DFT results

According to DFT-r2SCAN, the (001) surface of CaRuZn in Imma (ending in half a plane of Zn over Ca) has a displacement of surface zinc atoms away from the middle of the slab of -0.34 Å. According to DFT-r2SCAN, the Ba1 Ir1 P1(110) surface in P2_13 (Ba termination above Ba1 Ir1 P1) has a displacement of surface barium atoms away from the middle of the slab of -0.23 Å. According to DFT-r2SCAN, the (10-11) surface of Ba6Pd2Ag in P-31m (ending in Ba over Ba and Pd) has a displacement of surface barium atoms away from the middle of the slab of -0.13 Å. At the DFT-r2SCAN level, the inverse Heusler Mn2RhGa(110) surface in F-43m (Mn2RhGa termination above Mn2RhGa) shows a displacement of surface rhodium atoms away from the middle of the slab of -0.17 Å and a displacement of surface gallium atoms away from the middle of the slab of 0.14 Å. At the DFT-r2SCAN level, the Mg4 Ni1(310) surface in I4/m (Mg termination above Mg) shows a displacement of surface magnesium atoms away from the middle of the slab of -0.14 Å. At the DFT-r2SCAN level, the Co2 Y3(110) surface in Pnnm (Y termination above Y) shows a displacement of surface yttrium atoms away from the middle of the slab of -0.05 Å. According to DFT-r2SCAN, the Ca1 Ge2 Pt1(001) surface in Cmcm (a half layer of CaGe2 termination above Ge) has a displacement of surface calcium atoms away from the middle of the slab of -0.13 Å. According to DFT-r2SCAN, the (101) surface of Pd3Pt2Ag in P4/mmm (ending in Pd (out of PdPt) over Pt (out of PdPt) and PdAg) has a displacement of surface palladium atoms away from the middle of the slab of -0.18 Å. At the DFT-r2SCAN level, the shandite-type Ni3Sn2S2(0001) surface in R-3m (a half layer of Sn termination above S) shows a displacement of surface tin atoms away from the middle of the slab of -0.06 Å. At the DFT-r2SCAN level, the (010) surface of La2MgPt2Zn3 in Cm (ending in La2MgPt2Zn3 over La2MgPt2Zn3) shows a displacement of surface platinum atoms away from the middle of the slab of -0.15 Å, a displacement of surface magnesium atoms away from the middle of the slab of 0.07 Å and a displacement of surface lanthanum atoms away from the middle of the slab of -0.08 Å. According to DFT-r2SCAN, the Ca1 Cu1 In2(010) surface in Cmcm (Ca termination above 2 In) has a displacement of surface calcium atoms away from the middle of the slab of -0.11 Å. At the DFT-r2SCAN level, the orthorhombic perovskite bismuth indate(110) surface in Pna2_1 (a half layer of Bi termination above a half layer of O, a half layer of Bi and 2 O) shows a displacement of surface bismuth atoms away from the middle of the slab of 0.13 Å.